DFT results

crystal  case  theory  remark  preferred charge state for a Fermi level at the valence band top of amorphous In2O3 [e]  thermodynamically stable charge state for E_F at the a-In2O3 CBM [e]
vacant O site with 2 N occupying 2 adjacent O sites, near the amorphous HfO2/amorphous In2O3 interface  depth in a-In2O3 = 1.3 Å, relative to interface 1  HSE06 hybrid DFT  one site in one model; shallow levels aren't counted; the defect moves or rebonds away from this site; a more oxidized form may be more stable  6  5